DD-r2SCAN gives the indium–hydrogen complex (In_{Zn}–H_{i}) in wurtzite zinc oxide [P63mc] (total magnetic moment 1 μB for q = +1 and 0 μB for q = 0, metastable configuration at q = 0) (remark: one charge is never the lowest (negative U); the pair isn't bound at some charges; such values missed their lab check) a vertical electron photoionization energy of the defect in charge state 0 of 1.27 eV and an Eem^vert (h⁺ capture, initial q = 0) of 2.08 eV.
DFT-HSE06 predicts that a carbon atom occupying a silicon lattice site (CSi) in beta-silicon nitride [P63/m] (total spin moment of 0 μB in the -2 charge state and 1 μB in the -3 charge state) (remark: one charge is never the lowest (negative U); such energies were too low in their lab check) has a vertical electron photoionization energy of the defect in charge state -3 of 2.11 eV and an Eem^vert (h⁺ capture, initial q = -3) of 3.65 eV.
DFT-HSE06 predicts that a bismuth atom occupying an aluminum lattice site in α-alumina (total spin moment of 1 μB in the -1 charge state and 0 μB in the -2 charge state) (remark: such energies were too low in their lab check) has a vertical electron photoionization energy of the defect in charge state -2 of 2.45 eV and an Eem^vert (h⁺ capture, initial q = -2) of 5.67 eV.
DFT-HSE06 gives a silicon atom occupying an yttrium lattice site (SiY) in cubic yttrium oxide (Y site with O coordination number 6 and average bond distance 2.28 Å, supercell moment 0 μB for charge -1, 1 μB for charge -2, metastable atomic arrangement for charge -1) (remark: it has rearranged away from the named sites; such energies were too low in their lab check) a vertical electron photoionization energy of the defect in charge state -2 of 1.90 eV.